Simulation summary

[HSE06] TiTa2Nb3 (P4/mmm): bulk modulus = 171 GPa
[PBEsol] Pb2SbAsO4I2 (Amm2): bulk modulus = 49 GPa
[PBEsol] GaB3N3As (R3m): bulk modulus = 205 GPa
[PBEsol] Sr2CuGa3 (Pmm2): bulk modulus = 41 GPa